First-principles data

BeLiSb in R3m, #160 was studied in DFT-HSE06, where its assured conduction-band density of states effective mass at the HSE06 level equals 2.14 m₀, its HSE06 minimum same-k energy spacing from the lowest conduction band to the next near the conduction band minimum (up to 5 eV) equals 0.26 eV and its limited electron m*_DOS (HSE06) equals 2.14 m₀.